an As vacancy near the interface of pseudomorphic In0.5Ga0.5As on InP(001), 0.8 Å into the In0.5Ga0.5As from interface 1, at a site bonded to 1 Ga + 3 In; HSE06 (remark: one site in one model; one charge is only metastable; this method missed its lab check); trap energy ET − Ev in In₀.₅Ga₀.₅As band-edge reference, vertical transition +2 → +1 0.16 eV; relaxation energy after the vertical transition from charge +2 to +1 0.66 eV; ΔQ (+2/+1) 10.9 amu^½ Å
vacant As site near the boundary between Al₂O₃ and In₀.₅Ga₀.₅As(110), 3.1 Å into the In0.5Ga0.5As from interface 1, the upper (110) face of In0.5Ga0.5As against Al2O3, at a site bonded to 2 Ga + 2 In; HSE06 (remark: one site in one model; includes a wider rearrangement of the stack; not converged with the cell's size; this method missed its lab check; includes rebonding); trap energy ET − Ev in In₀.₅Ga₀.₅As band-edge reference, vertical transition 0 → -1 0.76 eV; relaxation energy after the vertical transition from charge 0 to -1 0.23 eV; ΔQ (0/-1) 4.6 amu^½ Å